formula & system & theory & remark & segregation energy from an interstitial site in bulk CoSi2 (negative if bound) (most stable site) [eV] \\
\hline
interstitial N at the coincidence interface of Si-terminated CoSi2(111) with bcc Ta(110) & one solute atom per 1.22 nm², matched at 5:8 surface cells, rotated by 24.7°, Ta strained by 0.5% and -1.5% & DFT-r2SCAN & not checked against measurements; an idealized interface, with no sites tried inside the Ta & -3.83 \\
interstitial H at the coincidence interface of Si-terminated CoSi2(111) with Ti(0001) & one solute atom per 0.86 nm², matched at 7:12 surface cells, rotated by 10.9°, Ti strained by -2.2% and -2.2% & RPBE & not checked against measurements; an idealized interface, with no sites tried inside the Ti; the partner has distorted; the interface was relaxed in a higher electronic state & -1.59 \\
interstitial F at the Σ3 (112)[1-10] symmetric tilt grain boundary in fluorite CoSi2 & 1 solute atom per 1.04 nm² & DFT-PBEsol & not checked against measurements & -2.67 \\
interstitial O at the coincidence interface of Si-terminated CoSi2(111) with β-Si3N4(0001) & A = 0.49 nm² per solute, coincidence lattice of 4:1 surface meshes, azimuthal rotation 0°, Si$_3$N$_4$ strained by -1.2% and -1.2% & DFT-PBEsol & not checked against measurements; an idealized interface, with no sites tried inside the Si3N4 & -2.15 \\
F in an interstitial site at the Si-terminated CoSi$_2$(111)–Ru(0001) coincidence boundary & areal solute density 1/0.86 nm⁻², commensurate 7:13 surface cells, θ = 5.2°, ε(Ru) = 2%, 2% & DFT-r2SCAN & not checked against measurements; an idealized interface, with no sites tried inside the Ru & -1.16 \\
CoSi$_2$(111)/3C-SiC(111) coincidence interface (Si/Si termination) containing interstitial F & A = 1.10 nm² per solute, coincidence lattice of 9:13 surface meshes, azimuthal rotation 13.9°, SiC strained by 1.5% and 1.5% & DFT-PBEsol & not checked against measurements; an idealized interface, with no sites tried inside the SiC & -2.76 \\
interstitial H at the coincidence interface of Si-terminated CoSi2(111) with Ta-terminated WC-type TaN(0001) & one solute atom per 0.86 nm², matched at 7:12 surface cells, rotated by 10.9°, TaN strained by -2.2% and -2.2% & DFT-PBEsol & not checked against measurements; an idealized interface, with no sites tried inside the TaN & -1.14 \\